Cd6Ni (space group R-3)
functional: hybrid DFT (HSE06)
density of states within about 0.2 eV of the Fermi energy: 0.231 states/eV per atom
GH: 10.05 GPa
modulus of elasticity (Hill average): 28.72 GPa
elastic tensor component C11: 85.38 GPa
elastic tensor component C12: 57.15 GPa
elastic tensor component C13: 50.79 GPa